{"compound": "the gas-phase dissociative ionization e⁻ + CBr2I → CBrI + Br⁺ + 2 e⁻", "method": "PBE0-D3(BJ)//ωB97X-D3(BJ)", "remark": "not checked against measurements", "thermochemical threshold at 0 K [eV]": 14.35}
{"compound": "gas-phase dissociative ionization e⁻ + InMe2(NSi2H6) → InMe(NSi2H6) + CH3⁺ + 2 e⁻", "method": "PBE0-D3(BJ)//ωB97X-D3(BJ)", "remark": "not checked against measurements", "thermochemical threshold at 0 K [eV]": 12.60}
{"compound": "the gas-phase dissociative ionization e⁻ + MnOBr2 → MnOBr⁺ (rearranged) + Br + 2 e⁻", "method": "B2GP-PLYP-D3(BJ)//ωB97X-D3(BJ)", "remark": "not checked against measurements; spin-contaminated", "thermochemical threshold at 0 K [eV]": 11.18}
{"compound": "gas-phase dissociative electron attachment e⁻ + GaMe3(SMe2) → GaMe3⁻ + Me2S", "method": "PBE0-D3(BJ)//ωB97X-D3(BJ)", "remark": "not checked against measurements", "thermochemical threshold at 0 K [eV]": 0.71}
{"compound": "the gas-phase dissociative ionization e⁻ + Ti(MeCp)I3 → Ti(MeCp)I2 + I⁺ + 2 e⁻", "method": "r²SCAN-D4//ωB97X-D3(BJ)", "remark": "not checked against measurements; includes a large, rough spin-orbit shift", "thermochemical threshold at 0 K [eV]": 12.83}
{"compound": "the gas-phase dissociative ionization e⁻ + HNiPr2 → NHiPr + iPr⁺ + 2 e⁻", "system": "parent molecule: diisopropylamine", "method": "r²SCAN-D4//ωB97X-D3(BJ)", "thermochemical threshold at 0 K [eV]": 10.42}
{"compound": "the gas-phase dissociative ionization e⁻ + Ir(Me-amd)(C2H4)2 → Ir(C2H4)2⁺ + Me-amd + 2 e⁻", "system": "Me-amd: N,N'-dimethylacetamidinato", "method": "B2GP-PLYP-D3(BJ)//ωB97X-D3(BJ)", "remark": "not checked against measurements; a ground state's spin is unsure", "thermochemical threshold at 0 K [eV]": 11.22}
{"compound": "dissociative electron ionisation of an isolated ZrCl2(NH2) molecule giving neutral ZrCl(NH2), Cl⁺ and 2 outgoing electrons", "method": "ωB97M-V//ωB97X-D3(BJ)", "remark": "not checked against measurements; a ground state's spin is unsure", "thermochemical threshold at 0 K [eV]": 18.45}
{"compound": "electron-induced heterolytic cleavage of gas-phase W(PF3) into the W cation and the PF3 anion", "method": "r²SCAN-D4//ωB97X-D3(BJ)", "remark": "not checked against measurements; a ground state's spin is unsure", "thermochemical threshold at 0 K [eV]": 9.17}
{"compound": "gas-phase dissociative ionization e⁻ + VO(OMe)3 → VO(OMe)2 + OCH3⁺ (rearranged) + 2 e⁻", "method": "ωB97M-V//ωB97X-D3(BJ)", "remark": "not checked against measurements", "thermochemical threshold at 0 K [eV]": 10.58}
{"compound": "e + NiCl2(pyridine) → NiCl2⁻ + pyridine (dissociative attachment, gas phase)", "system": "py: pyridine", "method": "ωB97M-V//ωB97X-D3(BJ)", "remark": "not checked against measurements", "thermochemical threshold at 0 K [eV]": -1.57}
{"compound": "dissociation of an isolated SeO(OH)2 molecule into Se(OH)2 and O⁻ upon capture of a free electron", "method": "B2GP-PLYP-D3(BJ)//ωB97X-D3(BJ)", "remark": "not checked against measurements", "thermochemical threshold at 0 K [eV]": 2.69}
{"compound": "formation of the SiF2(OAc)⁺/F⁻ ion pair in electron collisions with free SiF3(OAc) molecules", "method": "ωB97M-V//ωB97X-D3(BJ)", "remark": "not checked against measurements", "thermochemical threshold at 0 K [eV]": 9.98}
{"compound": "gas-phase dissociative ionization e⁻ + BH(OMe)2 → B(OMe)2 + H⁺ + 2 e⁻", "method": "r²SCAN-D4//ωB97X-D3(BJ)", "remark": "not checked against measurements", "thermochemical threshold at 0 K [eV]": 17.94}
{"compound": "gas-phase dissociative electron attachment e⁻ + SnMe2(tBu) → SnMe2 + tBu⁻", "method": "B2GP-PLYP-D3(BJ)//ωB97X-D3(BJ)", "remark": "not checked against measurements", "thermochemical threshold at 0 K [eV]": 1.42}
{"compound": "SbHF⁻ + F dissociation channel of electron attachment to an isolated SbHF2 molecule", "method": "ωB97M-V//ωB97X-D3(BJ)", "remark": "not checked against measurements", "thermochemical threshold at 0 K [eV]": 3.22}
{"compound": "gas-phase dissociative ionization e⁻ + ZnMe(O2CH) → Zn(O2CH) + CH3⁺ + 2 e⁻", "method": "B2GP-PLYP-D3(BJ)//ωB97X-D3(BJ)", "remark": "not checked against measurements", "thermochemical threshold at 0 K [eV]": 12.83}
{"compound": "gas-phase dissociative electron attachment e⁻ + AlMe3(py) → AlMe2(py) + CH3⁻", "system": "py: pyridine", "method": "PBE0-D3(BJ)//ωB97X-D3(BJ)", "remark": "not checked against measurements", "thermochemical threshold at 0 K [eV]": 3.04}
{"compound": "dissociative electron attachment to gas-phase P(CF3)2 producing P(CF3)⁻ and CF3", "method": "r²SCAN-D4//ωB97X-D3(BJ)", "remark": "not checked against measurements", "thermochemical threshold at 0 K [eV]": 0.84}
{"compound": "gas-phase dissociative ionization e⁻ + Hf(NEt2)4 → Hf(NEt2)3⁺ (rearranged) + NEt2 + 2 e⁻", "method": "ωB97M-V//ωB97X-D3(BJ)", "remark": "not checked against measurements", "thermochemical threshold at 0 K [eV]": 8.75}
{"compound": "gas-phase dissociative ionization e⁻ + ZrMeCl → ZrMe + Cl⁺ + 2 e⁻", "method": "PBE0-D3(BJ)//ωB97X-D3(BJ)", "remark": "not checked against measurements; a ground state's spin is unsure", "thermochemical threshold at 0 K [eV]": 18.27}
{"compound": "YBr2⁻ + Br dissociation channel of electron attachment to an isolated YBr3 molecule", "method": "r²SCAN-D4//ωB97X-D3(BJ)", "remark": "not checked against measurements", "thermochemical threshold at 0 K [eV]": 3.42}
{"compound": "gas-phase dissociative ionization e⁻ + AuMe(N2) → Au(N2) + CH3⁺ + 2 e⁻", "method": "r²SCAN-D4//ωB97X-D3(BJ)", "remark": "not checked against measurements; a ligand is only loosely held, with no true bond", "thermochemical threshold at 0 K [eV]": 13.56}
{"compound": "the gas-phase ion-pair formation e⁻ + AlCl3(C2H4) → AlCl3⁻ + C2H4⁺ + e⁻", "method": "PBE0-D3(BJ)//ωB97X-D3(BJ)", "remark": "not checked against measurements", "thermochemical threshold at 0 K [eV]": 9.37}
{"compound": "gas-phase dissociative ionization e⁻ + ZrCl3(OtBu) → ZrCl2(OtBu) + Cl⁺ + 2 e⁻", "method": "ωB97M-V//ωB97X-D3(BJ)", "remark": "not checked against measurements", "thermochemical threshold at 0 K [eV]": 17.99}
{"compound": "gas-phase ion-pair formation e⁻ + CF2=CFCH=CH2 → CH2CCFCF2⁺ + H⁻ + e⁻", "system": "parent molecule: 1,1,2-trifluoro-1,3-butadiene", "method": "B2GP-PLYP-D3(BJ)//ωB97X-D3(BJ)", "remark": "not checked against measurements", "thermochemical threshold at 0 K [eV]": 11.40}
{"compound": "gas-phase dissociative ionization e⁻ + SiMe(OSiH3) → SiMe + SiH3O⁺ (rearranged) + 2 e⁻", "method": "CCSD(T)//ωB97X-D3(BJ)", "remark": "not checked against measurements", "thermochemical threshold at 0 K [eV]": 11.60}
{"compound": "dissociation of an isolated ZrH2Cl2 molecule into ZrH2Cl and Cl⁻ upon capture of a free electron", "method": "ωB97M-V//ωB97X-D3(BJ)", "remark": "not checked against measurements; a structure keeps a stray imaginary mode", "thermochemical threshold at 0 K [eV]": 1.61}
{"compound": "gas-phase ion-pair formation e⁻ + BMe(NEtMe) → BMe⁺ + NEtMe⁻ + e⁻", "method": "CCSD(T)//ωB97X-D3(BJ)", "remark": "not checked against measurements", "thermochemical threshold at 0 K [eV]": 12.27}
{"compound": "CH3⁻ formation from gaseous C3H6 by electron-induced ion-pair dissociation, leaving C2H3⁺", "system": "parent molecule: propene", "method": "ωB97M-V//ωB97X-D3(BJ)", "remark": "not checked against measurements", "thermochemical threshold at 0 K [eV]": 12.73}
{"compound": "the gas-phase dissociative electron attachment e⁻ + SnHBr2 → SnHBr⁻ + Br", "method": "CCSD(T)//ωB97X-D3(BJ)", "remark": "not checked against measurements", "thermochemical threshold at 0 K [eV]": 0.37}
{"compound": "gas-phase dissociative electron attachment e⁻ + Rh(hfac)(cod) → Rh(cod) + hfac⁻", "system": "cod: 1,5-cyclooctadiene, hfac: hexafluoroacetylacetonato", "method": "r²SCAN-D4//ωB97X-D3(BJ)", "remark": "not checked against measurements", "thermochemical threshold at 0 K [eV]": 0.82}